Simulation summary

Within vdW-DF-cx, Sb_Al (6-fold site) in Cu2Al3 [P-3m1] (1 of 18 replaced) (remark: doubtful) is found to have a ΔE_sub of 1.6 eV.
Within DFT-HSE06, Y_Ti in B11 TiAu [P4/nmm] (1 of 16 replaced) is found to have a ΔE_sub of 0.8 eV.
As_Cu in LaCuO3 [R-3c] (1 of 8 replaced) was studied in r2SCAN+SOC (remark: doubtful: it includes the strain energy of another functional's geometry), where its ΔE_sub equals -3.2 eV.
Within DFT (LDA), Ga_Zn (site 1 of 3) in MgZn3S4 [Cm] (1 of 12 replaced) (remark: doubtful: it includes the strain energy of another functional's geometry) is found to have a ΔE_sub of 1.5 eV.
Within r2SCAN+rVV10, Ga substituting for Al in Zn2AlNO2 [Cmc21] (1 in 6) (remark: doubtful: it includes the strain energy of another functional's geometry) is found to have a ΔE_sub of 2.4 eV.
Within DFT-PBEsol, O substituting for N (next to 2 Hf, 1 Nb and 3 Zr) in HfZr2NbN4 [P2/m] (1 in 16) is found to have a ΔE_sub of -1.3 eV.
Ge substituting for Al (site 3 of 3) in In2Ga2Al3N7 [Cm] (1 in 6) was studied in PET-OMat-S (machine-learned potential), where its ΔE_sub equals 3.0 eV.
Y_Ca in CaZnIn5 [P4/mmm] (1 of 4 replaced) was studied in DFT-HSE06, where its ΔE_sub equals -0.5 eV.
Ge substituting for Si in Nb4AlSiC2 [P-6m2] (1 in 4) was studied in BEEF-vdW (remark: doubtful: it includes the strain energy of another functional's geometry), where its ΔE_sub equals 0.2 eV.
Zr_Ca in Ba2SrCa [F-43m] (1 of 8 replaced) was studied in DFT-PBEsol, where its ΔE_sub equals 2.2 eV.
As_S (next to 4 Mg) in Mg3Cd3S2Se4 [P3m1] (1 of 8 replaced) was studied in LAK (remark: doubtful: it includes the strain energy of another functional's geometry), where its ΔE_sub equals 3.3 eV.
Within PET-OMat-S (machine-learned potential), Hg_Zn (site 2 of 3) in Mg3Cd2Zn3Se8 [Pm] (1 of 6 replaced) is found to have a ΔE_sub of 1.0 eV.
Within r2SCAN+SOC, W_Ta (site 1 of 2) in Ta4SnC2As [P-6m2] (1 of 16 replaced) is found to have a ΔE_sub of 1.7 eV.
Within DFT-HSE06, Cd_Ag in chalcopyrite silver aluminium sulfide (1 of 8 replaced) (remark: doubtful: it includes the strain energy of another functional's geometry) is found to have a ΔE_sub of 1.4 eV.
Within TPSS, Mg_Ti in C15 TiCo2 [Fd-3m] (1 of 8 replaced) (remark: doubtful: it includes the strain energy of another functional's geometry) is found to have a ΔE_sub of 1.1 eV.
Within rev-vdW-DF2, Hg_Al (5-fold site) in Ti2CoCu3Al2 [Pm] (1 of 8 replaced) (remark: doubtful: it includes the strain energy of another functional's geometry) is found to have a ΔE_sub of 1.2 eV.
Within r2SCAN+D3(BJ), Se substituting for I (site 2 of 3) in Ta3TeI7 [P63mc] (1 in 28) is found to have a ΔE_sub of 0.0 eV.
Cr_Si in tantalum disilicide (TaSi2) [P3_212] (1 of 18 replaced) was studied in mBEEF (remark: doubtful: it includes the strain energy of another functional's geometry), where its ΔE_sub equals 1.6 eV.
Within PET-OMAD-S (machine-learned potential), In_Zn in Rh2Zn [I4/mmm] (1 of 9 replaced) is found to have a ΔE_sub of 0.3 eV.
Within DFT (LDA), Ga_Ge (site 1 of 2) in Ag4CdGe2S7 [Cc] (1 of 4 replaced) (remark: doubtful: it includes the strain energy of another functional's geometry) is found to have a ΔE_sub of -0.3 eV.
Bi_Po in FrLiZnPo2 [I-4m2] (1 of 10 replaced) was studied in DFT (LDA) (remark: doubtful: it includes the strain energy of another functional's geometry), where its ΔE_sub equals 1.5 eV.
Be substituting for Si in zinc-blende SiGe [F-43m] (1 in 16) was studied in DFT-HSE06 (remark: doubtful: it includes the strain energy of another functional's geometry), where its ΔE_sub equals 1.8 eV.
Within r2SCAN+rVV10, Fe_Pt (next to 5 Se and 1 Te) in Ti2Pt2Se7Te [Pm] (1 of 4 replaced) is found to have a ΔE_sub of 0.8 eV.
Ni_Co in Heusler NbCo2Al [Fm-3m] (1 of 16 replaced) was studied in DFT-HSE06 (remark: doubtful: it includes the strain energy of another functional's geometry), where its ΔE_sub equals -0.4 eV.
Within DFT-HSE06, Pb_Sn in Cd3SnSe4 [I-42m] (1 of 4 replaced) is found to have a ΔE_sub of -0.6 eV.
Within BEEF-vdW, Ir_Pt in TiTaPtAl3 [Amm2] (1 of 6 replaced) (remark: doubtful: it includes the strain energy of another functional's geometry) is found to have a ΔE_sub of 0.5 eV.
Hg substituting for Au in Au3In4 [I-43d] (1 in 12) was studied in r2SCAN+SOC (remark: doubtful: it includes the strain energy of another functional's geometry), where its ΔE_sub equals 0.5 eV.
Zn_Al (site 2 of 2) in InAlSb2 [R3m] (1 of 8 replaced) was studied in DFT (LDA) (remark: doubtful: it includes the strain energy of another functional's geometry), where its ΔE_sub equals 0.5 eV.
Within BEEF-vdW, Ag_Ru (14-fold site) in NbRu2RhAl2 [P4mm] (1 of 8 replaced) is found to have a ΔE_sub of 1.8 eV.
Br substituting for S (site 3 of 5) in MgZn7S5Se3 [Cm] (1 in 10) was studied in DFT-PBEsol, where its ΔE_sub equals 1.8 eV.
Within DFT-PBEsol, Si substituting for Ga (site 2 of 3) in Ba2Au3Ga4Ge [C222] (1 in 12) is found to have a ΔE_sub of 0.2 eV.
C_N in Y2SnN [P6_3/mmc] (1 of 8 replaced) was studied in DFT-HSE06, where its ΔE_sub equals 2.1 eV.